r2SCAN+rVV10 gives a (100) slab of niobium telluride (Nb2Te3) (space group No. 12) a surface formation energy of 0.25 J/m^2.